When vanadium on the Nb site in Rb2NbCl6 (#225) (substitution level 1/4) is calculated with r²SCAN+D3(BJ) (remark: doubtful: the run may have ended in a false, metastable or unconverged electronic or spin state), the near-Fermi-level density of states (DOS, window half-width ≈ 0.4 eV) is 0.396 states/eV per atom, the spin polarisation of the electronic states near the Fermi level is 95.12 % and the largest single-site spin moment (m_max) is 1.888 μB. We ran PBEsol on MnRuNiGa (#216) and found that its near-Fermi-level density of states (DOS, window half-width ≈ 0.4 eV) is 0.703 states/eV per atom, its spin polarisation of the electronic states near the Fermi level is 52.09 %, its largest single-site spin moment (m_max) is 3.121 μB, its magneto-crystalline anisotropy energy per atom (positive values indicate an easy axis) is 0.000 meV/atom, its E_MCA/V (easy axis positive) is 0.000 MJ/m³ and its element-resolved orbital moment for the most magnetic element is 0.031 μB.